Calculated properties

| Formula | Symmetry | Functional | Mean atomic spin moment of copper including its induced spin density [Bohr magnetons] |
|---|---|---|---|
| Na2CuP2O7 | P21/c | r2SCAN+U | 1 |